DFT results

| formula | case | theory | remark | result |
|---|---|---|---|---|
| BuPO3H2 adsorbed on Si(100)-(2×1), with one Cl on each dimer atom | coverage 0.42 per nm², intact | r²SCAN+rVV10 | at best metastable, as a reacted form is lower in r2SCAN+rVV10; a bond of the surface opens | energy cost of deforming the surface to its adsorbed geometry 2.65 eV; E_def(adsorbate) 0.54 eV; interaction energy (E_int) of the distorted fragments, adsorbate and surface -4.02 eV; E_ads,nl (nonlocal dispersion part of the adsorption energy) -0.54 eV |
| NH on α-cristobalite SiO2(101) with 4.9 single silanols per nm² | coverage 0.61 per nm², intact | r²SCAN+rVV10 | at best metastable, as a reacted form is lower in r2SCAN+rVV10 | energy cost of deforming the surface to its adsorbed geometry 0.10 eV; E_def(adsorbate) 0.00 eV; interaction energy (E_int) of the distorted fragments, adsorbate and surface -0.46 eV; E_ads,nl (nonlocal dispersion part of the adsorption energy) -0.06 eV; adsorption ΔZPE 0.07 eV; largest harmonic wavenumber of the adsorbed species 3277 cm^-1 |